## wurtzite AlN (space group P63mc), Zr on Al's site next to a vacancy of Al, charge -1, spin 1/2, about C1 symmetry, nucleus: Al with 4 N at 1.88 to 1.90 Å, 4.6 Å from the atom with the most spin
r2SCAN on HSE06 geometries results
quadrupole coupling eQVzz/h of ²⁷Al: 2.24 MHz
net spin on the atom (in its Voronoi cell): 0.004 electrons

## alpha-Al2O3 (space group R-3c), La on Al's site next to La on Al's site, charge +1, spin 1/2, about C1 symmetry, nucleus: Al with 6 O at 1.85 to 1.99 Å, 1.87 Å from the atom with the most spin
r2SCAN on HSE06 geometries results
quadrupole coupling eQVzz/h of ²⁷Al: 2.53 MHz
net spin on the atom (in its Voronoi cell): -0.005 electrons